Computed values

[DFT (r2SCAN)] RuRh5Pt2 (I4/mmm): mean Bader basin volume V_Bader of Ru = 13.3 Å3, mean Bader basin volume V_Bader of Rh = 13.6 Å3, mean Bader basin volume V_Bader of Pt = 15.8 Å3
[r²SCAN+rVV10] orthorhombic NaLiCaBr4 (sodium lithium calcium bromide) (Imma): mean Bader basin volume V_Bader of Na = 9.2 Å3, mean Bader basin volume V_Bader of Li = 4.1 Å3, mean Bader basin volume V_Bader of Ca = 13.6 Å3, mean Bader basin volume V_Bader of Br = 42.7 Å3
[r²SCAN+rVV10] rhombohedral FrBiTe2 (francium bismuth telluride) (R-3m): mean Bader basin volume V_Bader of Fr = 44.9 Å3, mean Bader basin volume V_Bader of Bi = 27.1 Å3, mean Bader basin volume V_Bader of Te = 46.5 Å3
[DFT (r2SCAN)] tetragonal Sc-Pd-Ga compound ScPdGa5 (P4/mmm): mean Bader basin volume V_Bader of Sc = 11.3 Å3, mean Bader basin volume V_Bader of Pd = 19.3 Å3, mean Bader basin volume V_Bader of Ga = 17.9 Å3